Calculated properties

1. Ag3NpF8 [I4/mmm]: r²SCAN+U reflectivity (450 nm) 7 %, reflectivity (550 nm) 5 %, reflectivity (633 nm) 5 %, reflectivity (650 nm) 4 %
2. YPt2O6 [P-31m]: r2SCAN meta-GGA reflectivity (450 nm) 21 %, reflectivity (550 nm) 20 %, reflectivity (633 nm) 16 %, reflectivity (650 nm) 15 %
3. RuRhPt2 [R3m]: r2SCAN meta-GGA reflectivity (450 nm) 75 %, reflectivity (550 nm) 78 %, reflectivity (633 nm) 80 %, reflectivity (650 nm) 81 %
4. Bi2OSr3 [Cmcm, No. 63]: r²SCAN+rVV10 reflectivity (450 nm) 22 %, reflectivity (550 nm) 39 %, reflectivity (633 nm) 40 %, reflectivity (650 nm) 40 %
5. SiTi3 [P63/mmc, No. 194]: r2SCAN meta-GGA reflectivity (450 nm) 53 %, reflectivity (550 nm) 58 %, reflectivity (633 nm) 57 %, reflectivity (650 nm) 56 %
6. B3Ir7Y2 [P6/mmm, No. 191]: r2SCAN meta-GGA reflectivity (450 nm) 53 %, reflectivity (550 nm) 53 %, reflectivity (633 nm) 54 %, reflectivity (650 nm) 53 %
7. CuSr2Zn3 [Fmmm, No. 69]: r2SCAN meta-GGA reflectivity (450 nm) 67 %, reflectivity (550 nm) 67 %, reflectivity (633 nm) 66 %, reflectivity (650 nm) 68 %
8. AlAuCu4 [C2/m, No. 12]: r2SCAN meta-GGA reflectivity (450 nm) 47 %, reflectivity (550 nm) 63 %, reflectivity (633 nm) 84 %, reflectivity (650 nm) 86 %
9. MgSb2Zr6 [P-62m, No. 189]: r2SCAN meta-GGA reflectivity (450 nm) 45 %, reflectivity (550 nm) 52 %, reflectivity (633 nm) 53 %, reflectivity (650 nm) 54 %
10. GeHfNb2 [Cmcm, No. 63]: r2SCAN meta-GGA reflectivity (450 nm) 50 %, reflectivity (550 nm) 56 %, reflectivity (633 nm) 59 %, reflectivity (650 nm) 59 %
11. AgBa2Pd3 [R-3m, No. 166]: r2SCAN meta-GGA reflectivity (450 nm) 48 %, reflectivity (550 nm) 42 %, reflectivity (633 nm) 49 %, reflectivity (650 nm) 49 %
12. As2La2O2PdRh [P-4m2, No. 115]: r2SCAN meta-GGA reflectivity (450 nm) 33 %, reflectivity (550 nm) 34 %, reflectivity (633 nm) 27 %, reflectivity (650 nm) 26 %